DFT results

AgHg2InTe4 (space group I-42m), I substituting for Te, 1 in 16 by HSE06 hybrid DFT (remark: doubtful) → substitution energy 0.62 eV
MnO (manganese monoxide) (space group #166), V_O^{0}, 28-atom supercell at -3.6% equibiaxial strain parallel to (0001), O-rich growth conditions by DFT-LDA (remark: doubtful: it includes the strain energy of another functional's geometry) → defect formation energy 4.59 eV
Cd3Zn3S4Se2 (space group P1), neutral Cd vacancy (next to 2 S and 2 Se), 36-atom cell by DFT (PBEsol) (remark: doubtful: the moment doesn't fit the electron count, so bands are partly filled on this k-mesh) → computed widest gap near the Fermi level 1.202 eV, computed gap between filled and empty levels 0.000 eV
Ni3N (nickel nitride) (space group #182), N_i^{0}, nitrogen-rich, 24 atoms/cell by DFT-LDA (remark: doubtful: it includes the strain energy of another functional's geometry) → defect formation energy 0.59 eV
AgCoCu6 (space group #123), Co_Ag^{0}, 32-atom supercell by r2SCAN meta-GGA → mean outward shift of the defect site's first shell of neighbours -0.058 Å, largest shift of a host atom 0.068 Å
Pb6S5Te(1 1 0) surface (space group #10), film 11.0 angstroms in thickness by DFT (PBEsol) → surface energy 0.42 J/m²
CoNiSn4 (space group R-3m), (11-20) surface, 6.5 Å film by HSE06 hybrid DFT → computed band gap 0.00 eV
HfPt2Se8Sn (space group #12), Hf_Pt^{0}, 24-atom cell, μi = μi(pure element) by r2SCAN meta-GGA (remark: doubtful: it includes the strain energy of another functional's geometry) → defect formation energy -2.17 eV
AlGaN4Sc2 (space group #12) by DD-r²SCANH → computed widest gap near the Fermi level 2.480 eV, computed gap between filled and empty levels 2.480 eV
pyrite-type zinc peroxide, Fe_Zn, doped with 6.25% iron by AK13 (remark: doubtful: the run may have ended in a false, metastable or unconverged electronic or spin state) → net spin moment of the cell 2 μB, largest spin moment on one atom 2.081 μB
H4PdRb2(1 0 0) surface (space group #136), film 11.6 angstroms in thickness by r²SCAN+D3(BJ) → electron affinity 1.34 eV
NaInSe2 (space group R-3m) by DFT (PBEsol) → computed smallest direct gap 1.217 eV
Ag6Ca5Sr (space group #10), V_Ca^{0} (site 1 of 3), 24-atom supercell by optB88-vdW → density of states within about 0.4 eV of the Fermi level 0.609 states/eV per atom
AlCaPt (space group #189) by DFT (PBEsol) → density of states within about 0.2 eV of the Fermi level 0.472 states/eV per atom, shear modulus (Hill average) 33.63 GPa, Young's modulus (Hill average) 90.10 GPa, elastic constant C11 124.6 GPa, elastic constant C12 76.15 GPa, elastic constant C13 74.60 GPa
Sc3Se2S (space group Immm) by DFT-LDA (remark: doubtful: it includes the strain energy of another functional's geometry) → energy of formation -1.93 eV per atom
PbTe2Zn (space group #156), two-dimensional (2D) nanosheet, layer count 1 by HSE06+D3 (remark: doubtful) → electron affinity 4.03 eV
As2Ca6Ni (space group #189), V_Ca^{0} (11-fold site), 27-atom cell, μi = μi(pure element) by optB88-vdW (remark: doubtful: it includes the strain energy of another functional's geometry) → defect formation energy 1.27 eV
Au3Sb2 (space group #166) by HSE06 hybrid DFT → density of states within about 0.2 eV of the Fermi level 0.401 states/eV per atom
Hf3Zn2(1 0 1) surface (space group #123), film 9.5 angstroms in thickness by vdW-DF2 → density of states within about 0.2 eV of the Fermi level 0.911 states/eV per atom
PSnTe2Y4 (space group #10), V_Te^{0} (site 1 of 2), 32-atom cell, μi = μi(pure element) by PET-OMAD-S (machine-learned potential) → defect formation energy 3.78 eV
ScNi4As2 (space group P42/mnm), Zr substituting for Sc, 1 in 4 by DFT (PBEsol) → density of states within about 0.4 eV of the Fermi level 0.719 states/eV per atom
BaO8Sn2Sr3 (space group #38) by HSE06 hybrid DFT → density 5.963 g/cm³, mean distance to the nearest neighbour 2.165 Å, lattice constant a 5.777 Å, lattice constant b 5.777 Å, lattice constant c 12.78 Å, mean distance from Ba to its 9 nearest neighbours 2.819 Å
InMg2PtSr(1 0 0) surface (space group #107), film 10.9 angstroms in thickness by HSE06 hybrid DFT (remark: doubtful: it includes the strain energy of another functional's geometry) → surface energy 0.78 J/m²
BaAlSiF (space group P4/nmm), neutral F vacancy, 32-atom cell, from the pure elements by HSE06 hybrid DFT (remark: doubtful: it includes the strain energy of another functional's geometry) → defect formation energy 5.44 eV
MoNbSe8Ta2 (space group #44), Br_Se (site 4 of 4), 1 of 16 replaced by r²SCAN+rVV10 (remark: doubtful: the cells may differ in a second way, such as a distortion that only some of them made, so their differences needn't come from the stated change) → density of states within about 0.4 eV of the Fermi level 0.472 states/eV per atom
Ni5Pd2Pt2(1 0 0) surface (space group #12), film 20.8 angstroms in thickness by r2SCAN meta-GGA → computed band gap 0.00 eV
Cd3S3TeZn (space group #8), Cu_Zn, 1 of 4 replaced by r²SCAN+rVV10 → computed gap between filled and empty levels 0.000 eV
HfPdCuIn (space group F-43m), (110) surface, 9.1 Å film by HSE06 hybrid DFT → work function 4.25 eV
Hf2S8VZr (space group #10), P_S (next to 2 Hf and 1 V), 1 of 16 replaced by r²SCAN+D3(BJ) → lattice constant a 6.192 Å, lattice constant b 3.575 Å, lattice constant c 11.60 Å, mean distance from the doped site to its 3 nearest neighbours 2.505 Å, change in volume per atom 0.490 %
Ti6Zn7 (space group #166) by MACE-MPA-0 (machine-learned potential) → shear modulus (Hill average) 46.98 GPa, Young's modulus (Hill average) 122.5 GPa, elastic constant C11 178.4 GPa, elastic constant C12 78.95 GPa, elastic constant C13 72.83 GPa, elastic constant C33 141.3 GPa
InLa3O3 (space group #12), V_La^{0} (site 1 of 3), 28-atom supercell by DFT (PBEsol) (remark: doubtful: it relaxed to a cell whose proportions differ from the given one's by over 8%) → density of states within about 0.4 eV of the Fermi level 0.407 states/eV per atom
Cu2MoCl6 (space group R3), sheet, 1 layer by rVV10 → net moment 0.22 μB per atom